Calculated properties

Crystal & Space group & System & Theory & Remark & Result \\
\hline
Si-O bond cleavage in Si(OH)₂F-OH by H₂F₃⁻ in aqueous solution & - & associative pathway, 3 additional explicit waters, etchant concentration 1 mol/L & PBE0-D3(BJ)/SMD//B3LYP-D4 & this method missed its lab check & Gibbs energy of the product complex relative to the separated reactants (25 °C) -13.8 kJ/mol \\
amorphous phase of In-Ga-Zn-O with 2:1:2 cation stoichiometry & - & Zn atom (bonded to 4 O; 3.13 Å from the defect) at interstitial H (charge -1; as a hydroxyl; nearest metals In at 2.6 Å, In at 2.6 Å, Zn at 2.8 Å, In at 2.9 Å and Zn at 3.1 Å) & HSE06 on r2SCAN geometries & such values missed their lab check; a learned potential made the glass; it may ionize in a larger cell; metals trap two of the electrons, and in HSE06 such forms are almost never as stable as charge +1 & quadrupole coupling C_Q of ⁶⁷Zn -26.9 MHz \\
bare Pd(111) & - & O atom (in C6H5CoO; bonded to C) of the adsorbed product of the step CoCp(CO)2 → Co(C5H5)(CO)* + CO*, coverage 0.95 per nm² & RPBE ΔSCF on r2SCAN+rVV10 geometries & its lab check passed, but had no case like this; may be in another magnetic state; the product may have lower forms & core-level O 1s binding energy (from the Fermi level, calibrated to one measured line) 531.10 eV \\
bare (110) surface of rutile GeO₂ & - & etch step PF3(g) → F (on 1 Ge) + PF2 (on 1 O) (PF3 breaking its P-F bond), A_cell = 1.07 nm² & transition-state theory on RPBE//r2SCAN+rVV10 & not checked against measurements; sensitive to the slab's thickness & log10 of the rate of crossing the barrier in s⁻¹ (from the gas at 1 Torr, per free site, 25 °C) -16.0; log10 of the rate of crossing the barrier in s⁻¹ (from the gas at 1 Torr, per free site, 250 °C) -8.8; log10 of the rate of crossing the barrier in s⁻¹ (from the gas at 1 Torr, per free site, 600 °C) -4.7 \\
α-cristobalite SiO₂(101) with an F coverage of 4.9 nm⁻² & - & ligand transfer F* + CH3COOH → CH3COO* + HF, which hands CH3COO to a top Si atom (originally bonded to 3 O and 1 F), 1.63 nm² slab cell & transition-state theory on RPBE//r2SCAN+rVV10 & r2SCAN+rVV10 missed its lab check on barriers & log10 of the rate of crossing the barrier in s⁻¹ (from the gas at 1 Torr, per free site, 150 °C) -13.6; log10 of the rate of crossing the barrier in s⁻¹ (from the gas at 1 Torr, per free site, 250 °C) -10.9; log10 of the rate of crossing the barrier in s⁻¹ (from the gas at 1 Torr, per free site, 350 °C) -9.1 \\
normal Si-Si bond near the interface between SiO₂ and Si₀.₅Ge₀.₅(001) strained to the Si lattice constant & - & 1.6 Å into the Si0.5Ge0.5 from interface 1, total charge 0, reaction: Si-Si + NH3 → Si-NH2 + H-Si & r²SCAN & one path at one site in one model; an end point may not be fully relaxed; the start differs between HSE06 and r2SCAN; not checked against measurements & energy of the initial state relative to the neutral site alone and NH3 in the gas 0.33 eV \\
gaseous SnMe(CF3) & - & name: methyl(trifluoromethyl)tin & binary-encounter-Bethe (BEB) theory on G0W0 levels//ωB97X-D3(BJ) & this method missed its lab check & peak total electron-impact ionization cross section 12.1 Å² \\
non-crystalline In-Ga oxide of metal composition In:Ga = 3:1 & - & O atom (neighbours Ga at 1.86 Å (which has 4 O), In at 2.09 Å (5 O), In at 2.22 Å (5 O); 2.57 Å from the defect) at an O vacancy (charge 0; the missing O was bonded to 3 In and 1 Ga; nearest metals Ga at 1.6 Å, In at 2.0 Å, In at 2.3 Å, In at 2.7 Å and Ga at 3.4 Å) & r2SCAN with half a core hole & such values missed their lab check; a learned potential made the glass; it may ionize in a larger cell & shift of the onset of the O K-edge absorption (relative to the same atom without the defect) -0.64 eV; shift of the centroid of the O K-edge absorption (relative to the same atom without the defect) -0.16 eV \\
anatase titanium dioxide & I4₁/amd & Mn at the Ti position, charge 0, spin 3/2, about D2d symmetry, nucleus: O with 1 Mn at 1.90 Å and 2 Ti at 1.93 to 1.99 Å, 1.9 Å from the atom with the most spin, mean of 4 alike & r2SCAN on HSE06 geometries & - & quadrupole coupling eQVzz/h of ¹⁷O -3.61 MHz; net spin on the atom (in its Voronoi cell) 0.024 electrons \\
thermal ALD of HfN on Hf/N-terminated HfN(100) from HfCpCl3, then H2, then NH3 & - & doses: 10 Pa for 2 s then 100 Pa for 10 s then 100 Pa for 10 s, with 5 s purges & a mean-field microkinetic model on r2SCAN+rVV10//rev-vdW-DF2 (worse than guessing on published processes) & this model missed its lab check; the model lacks some of a nitride's states, so a lack of growth may be false; growth from the precursor alone may be false; the model has no sink for the precursor's carbon, so any that stays limits growth; no growth of HfN, with solid C favoured; that may be false, as this functional puts deposition too far uphill & net Hf growth per cycle (400 °C) 0.0056 atoms/nm²; net N growth per cycle (400 °C) 0.0074 atoms/nm² \\
N(CH₃)₂ adsorbed on Si-terminated NbSi₂(101̄2) with 13.7 × 10¹⁴ atoms/cm² of predeposited Si & - & slab cell with a surface area of 1.53 nm² & optB88-vdW//rev-vdW-DF2 & the same calculation in rev-vdW-DF2 missed its lab check on clean surfaces; the surface itself rearranges; the layer rearranges into a higher form than its reference, and a lower one may exist; the layer has a lower arrangement that the search missed & formation energy (against CH4(g), NH3(g) and H2(g)) 0.70 eV; change in adsorption energy from the clean surface (positive if weaker) 0.20 eV \\
the reaction Ru(C2H5)Cp(CO)2* → Ru(C2H5)(CO)2* + (Cp)* on Ru(10-15) precovered with 8.9 NH per nm² & - & 1.69 nm² cell & optB88-vdW//rev-vdW-DF2 & the same calculation in rev-vdW-DF2 missed its lab check on clean surfaces' barriers; the barrier may be too high, as the path starts above the reactants' lowest state; only an estimate, as no saddle converged; it binds differently on the clean surface; the clean surface's value is doubtful & energy of the transition state less that on the clean surface, both relative to the gas 3.64 eV \\
sublimation 1/2 Fe2(StBu)2(NO)4(s) → FeC4H9N2O2S(g) & - & C2/m phase, molecular solid, 1 formula unit in each primitive cell & rev-vdW-DF2 & this method missed its lab check on differences between like compounds; probably too high, as the crystal has no thermal expansion or disorder & sublimation entropy at 298 K and 1 bar 232 J/(mol K) \\
perovskite-phase BaZrO₃ with 1 magnesium substituted for zirconium and 1 oxygen vacancy for every 8 formula units & - & lowest in energy of the arrangements tried, relaxed to σij = 0, P4mm space group & r2SCAN+rVV10 & not checked against measurements; its symmetry isn't settled & mean bond length of Ba 2.946 Å; shortest bond of Ba 2.865 Å; effective coordination number of Ba 11.3; largest displacement of Ba from its ideal site 0.11 Å; mean bond length of Zr 2.087 Å; shortest bond of Zr 1.905 Å \\
a-Y₂Si₂O₇ & - & one N2 molecule, at one cell's bottleneck, in a ring of 3 Y, 2 Si and 5 O atoms, centred 1.74 Å from the nearest atom of the undisturbed glass, closest contact N to O 2.27 Å & r2SCAN+rVV10 & not checked against measurements; a learned potential made the glass; bonds of the glass change; a lower path may be missing & barrier to permeation (highest point of the easiest path through the glass, relative to the free gas) 2.68 eV; barrier to diffusion (highest point of the easiest path through the glass, relative to the lowest site) 2.41 eV; zero-point correction to the barrier to permeation 0.07 eV \\
the reaction SiCl2SiCl3* → SiCl3* + SiCl2* on Si/Ti-terminated Ti5Si3(0001) & - & - & RPBE//rev-vdW-DF2 & the program warned about an electronic state & activation barrier from the adsorbed reactant 0.54 eV \\